| Formula | Case | Theory | Remark | Result |
|---|---|---|---|---|
| isolated neutral Cr–Pb atom pair | lowest electronic state found, head-on collision, by centre-of-mass energy | scalar-relativistic MP2 | not checked against measurements; lacks spin-orbit coupling, which matters here | distance of closest approach (at 1 eV) 2.114 Å; distance of closest approach (at 3 eV) 1.961 Å; distance of closest approach (at 10 eV) 1.714 Å; distance of closest approach (at 30 eV) 1.456 Å; distance of closest approach (at 100 eV) 1.158 Å |
| isolated neutral Se–Ru atom pair | lowest electronic state found, head-on collision, by centre-of-mass energy | scalar-relativistic r2SCAN | not checked against measurements | distance of closest approach (at 1 eV) 1.738 Å; distance of closest approach (at 3 eV) 1.678 Å; distance of closest approach (at 10 eV) 1.542 Å; distance of closest approach (at 30 eV) 1.354 Å; distance of closest approach (at 100 eV) 1.113 Å; distance of closest approach (at 300 eV) 0.878 Å |
| isolated neutral Sc–Lu atom pair | lowest electronic state found, head-on collision, by centre-of-mass energy | scalar-relativistic ωB97M-V | not checked against measurements | distance of closest approach (at 1000 eV) 0.607 Å; distance of closest approach (at 3000 eV) 0.4343 Å |
| isolated neutral Ca–Bi atom pair | lowest electronic state found, head-on collision, by centre-of-mass energy | scalar-relativistic CCSD(T) | not checked against measurements | distance of closest approach (at 300 eV) 0.905 Å; distance of closest approach (at 1000 eV) 0.650 Å; distance of closest approach (at 3000 eV) 0.4564 Å |
| isolated neutral Co–Au atom pair | lowest electronic state found, head-on collision, by centre-of-mass energy | scalar-relativistic CCSD(T) | not checked against measurements; less sure, as one determinant describes the pair poorly | distance of closest approach (at 1 eV) 1.888 Å; distance of closest approach (at 3 eV) 1.789 Å; distance of closest approach (at 10 eV) 1.600 Å |
| isolated neutral Zr–Os atom pair | lowest electronic state found, head-on collision, by centre-of-mass energy | scalar-relativistic MP2 | not checked against measurements; lacks spin-orbit coupling, which matters here; less sure, as one determinant describes the pair poorly | distance of closest approach (at 30 eV) 1.357 Å |
| an isolated pair of neutral O and K atoms | lowest electronic state found, head-on collision, by centre-of-mass energy | scalar-relativistic CCSD(T) | not checked against measurements | distance of closest approach (at 1000 eV) 0.3498 Å; distance of closest approach (at 3000 eV) 0.214 Å |
| an isolated pair of neutral H and Sc atoms | lowest electronic state found, head-on collision, by centre-of-mass energy | scalar-relativistic Hartree-Fock | not checked against measurements | distance of closest approach (at 1000 eV) 0.138 Å; distance of closest approach (at 3000 eV) 0.0658 Å |
| isolated neutral Re–Bi atom pair | lowest electronic state found, head-on collision, by centre-of-mass energy | scalar-relativistic Hartree-Fock | not checked against measurements; lacks spin-orbit coupling, which matters here | distance of closest approach (at 3 eV) 2.200 Å; distance of closest approach (at 10 eV) 1.920 Å; distance of closest approach (at 30 eV) 1.641 Å; distance of closest approach (at 100 eV) 1.324 Å |
| isolated neutral As–Hg atom pair | lowest electronic state found, head-on collision, by centre-of-mass energy | scalar-relativistic Hartree-Fock | not checked against measurements | distance of closest approach (at 1000 eV) 0.690 Å; distance of closest approach (at 3000 eV) 0.508 Å |
| isolated neutral Tc–La atom pair | lowest electronic state found, head-on collision, by centre-of-mass energy | scalar-relativistic ωB97M-V | not checked against measurements | distance of closest approach (at 1000 eV) 0.713 Å; distance of closest approach (at 3000 eV) 0.516 Å |
| isolated neutral Y–Tl atom pair | lowest electronic state found, head-on collision, by centre-of-mass energy | scalar-relativistic PBE0 | not checked against measurements; lacks spin-orbit coupling, which matters here | distance of closest approach (at 1 eV) 2.291 Å; distance of closest approach (at 3 eV) 2.132 Å; distance of closest approach (at 10 eV) 1.856 Å; distance of closest approach (at 30 eV) 1.565 Å; distance of closest approach (at 100 eV) 1.245 Å |